crystal	system	method	density of states within about 0.2 eV of the Fermi level [states/eV per atom]	mean Fermi velocity [10⁵ m/s]	energy relative to the unstrained cell [meV/atom]	shear stress [GPa]
WC-type CTa	+2.25% shear strain between [11-20] and [1-100]	HSE	0.659	4.433	3.561	4.383